Computed values

1. TaPd in P4/nmm, No. 129, (110) slab, 4.6 Å thick layer: EAM (force field) surface energy 1.67 J/m2
2. Hf$_2$Mo$_2$C$_3$ in C2/m, No. 12, (001) slab, 15.6 Å thick layer: PET-MAD-S 1.6 (machine-learned potential) surface energy 2.24 J/m2